{"formula": "In2V2O7", "sg": "C2/m", "xc": "DFT (PBEsol)", "incompressibility [GPa]": 141}
{"formula": "orthorhombic magnesium silicon nitride", "case": "lutetium dopant on a magnesium site (LuMg), substituted fraction x = 1/8", "xc": "DFT (PBEsol)", "total magnetic moment per cell [Bohr magnetons]": 0.926, "max. atomic spin moment m_s [Bohr magnetons]": 0.147}
{"formula": "BaPtIn5", "sg": "P4/mmm", "case": "neutral In vacancy (3-fold site), 28-atom cell, from the pure elements", "xc": "DFT-LDA", "remark": "doubtful: it includes the strain energy of another functional's geometry", "formation enthalpy [eV]": 1.22}
{"formula": "monoclinic SnGe2", "sg": "Cm", "case": "antimony dopant on a germanium site (SbGe) (site 6 of 8), substituted fraction x = 1/24", "xc": "DFT (PBEsol)", "density of states N(E) averaged over approximately E_F ± 0.4 eV [states/eV per atom]": 0.201}
{"formula": "tetragonal Ag4Sr4Te3SBr4", "sg": "I4mm", "xc": "DFT-LDA", "remark": "doubtful: it includes the strain energy of another functional's geometry", "formation enthalpy [eV per atom]": -1.42}
{"formula": "tetragonal MoW6", "sg": "I4/mmm", "xc": "EAM (force field)", "remark": "without LO-TO splitting", "highest Γ-point phonon frequency [cm⁻¹]": 227}
{"formula": "orthorhombic GaAlTe5", "sg": "Cmc2_1", "xc": "rev-vdW-DF2", "atomic volume [Å^3/atom]": 32.2}
{"formula": "2H-cadmium(II) iodide", "case": "freestanding sheet, N = 2 layers", "xc": "PBE0@PBE", "conduction band minimum below the vacuum level [eV]": 3.27}
{"formula": "Zr5AlSb3", "sg": "P63/mcm", "case": "Si substituting for Al, 1 in 4", "xc": "MACE-MPA-0 (machine-learned potential)", "substitution energy [eV]": -0.97}
{"formula": "tetragonal nickel chromite", "xc": "PBEsol+DMFT", "largest paramagnetic-state d-shell local moment at long times [Bohr magnetons]": 2.887, "maximum instantaneous local moment of a d shell [Bohr magnetons]": 3.040}
{"formula": "PdPtMo", "case": "(110) slab, ~11 Å thick, indexed on the ordered crystal's axes, outermost Pd replaced by Au", "xc": "DFT-LDA", "density of states N(E) averaged over approximately E_F ± 0.2 eV [states/eV per atom]": 0.720}
{"formula": "TaVWSi6", "sg": "Fmm2", "case": "(010) surface, 4.0 Å film", "xc": "PBEsol+DMFT", "largest paramagnetic-state d-shell local moment at long times [Bohr magnetons]": 0.568, "maximum instantaneous local moment of a d shell [Bohr magnetons]": 1.945, "mass enhancement factor": 1.118}
{"formula": "rhombohedral silver indium diselenide", "sg": "R-3m", "case": "silicon dopant on a silver site (SiAg), substituted fraction x = 1/7", "xc": "r2SCAN meta-GGA", "remark": "doubtful: the cell isn't fully relaxed", "density of states N(E) averaged over approximately E_F ± 0.4 eV [states/eV per atom]": 0.134}
{"formula": "(11-20) hexagonal HfTe surface", "sg": "P-6m2", "case": "film 7.4 angstroms in thickness", "xc": "HSE06 hybrid DFT", "remark": "doubtful: it includes the strain energy of another functional's geometry", "specific surface energy [J m-2]": 1.10}
{"formula": "trigonal Al3Cu2NiZr3", "sg": "P31m", "case": "silver dopant on a copper site (AgCu), substituted fraction x = 1/6", "xc": "MACE-MPA-0 (machine-learned potential)", "substitution energy [eV]": 0.70}
{"formula": "orthorhombic ordered ScTe0.375Se0.625", "sg": "Imm2", "xc": "PET-MAD-S 1.6 (machine-learned potential)", "incompressibility [GPa]": 78}